{"formula": "Ga substituting for Hf near the a-HfO2/a-InGaZn4O7 interface", "case": "3.8 Å deep in the a-HfO2 layer measured from interface 1, bonded to 7 O", "xc": "HISS", "remark": "one site in one model; a metastable level in HSE06; includes a wider rearrangement of the stack; not converged with the cell's size; its depth differs with its charge; the same calculation in HSE06 missed its lab check", "defect level (+1/0) above E_V of a-InGaZn4O7 [eV]": 2.63, "defect level (0/-1) above E_V of a-InGaZn4O7 [eV]": 1.67}
{"formula": "hafnium substituting for zinc together with added hydrogen near the amorphous Al2O3/amorphous InGaZn4O7 interface", "case": "d_int = 2.3 Å (in a-InGaZn4O7, from interface #1)", "xc": "HSE06 hybrid DFT", "remark": "one site in one model; the glass itself may hold the carrier; this method missed its lab check", "defect level (+3/+1) above E_V of a-InGaZn4O7 [eV]": 2.26}